DFT results

| Compound | System | Functional | 2nd shortest d(B–O) at the defect [Å] | Minimum B-O bond distance at the defect site [Å] |
|---|---|---|---|---|
| rock-salt magnesium oxide | B_Mg–B_Mg, q = -1, C2v | HSE06 at r2SCAN's lattice | 1.441 | 1.439 |